Calculated properties

Within binary-encounter-Bethe (BEB) theory on G0W0 levels//ωB97X-D3(BJ), gaseous TeBr3 (name: tellurium tribromide) (remark: not checked against measurements) is found to have a total electron-impact ionization cross section at 70 eV of 18.2 Å², a total electron-impact ionization cross section at 100 eV of 16.8 Å², a total electron-impact ionization cross section at 200 eV of 12.3 Å², a total electron-impact ionization cross section at 500 eV of 6.75 Å² and a total electron-impact ionization cross section at 1000 eV of 3.98 Å².
Within binary-encounter-Bethe (BEB) theory on G0W0 levels//ωB97X-D3(BJ), gaseous RuH(hfac)(CO)2 (name: dicarbonyl(hexafluoroacetylacetonato)hydridoruthenium) (remark: not checked against measurements) is found to have a total electron-impact ionization cross section at 70 eV of 28.4 Å², a total electron-impact ionization cross section at 100 eV of 29.6 Å², a total electron-impact ionization cross section at 200 eV of 26.1 Å², a total electron-impact ionization cross section at 500 eV of 16.7 Å² and a total electron-impact ionization cross section at 1000 eV of 10.5 Å².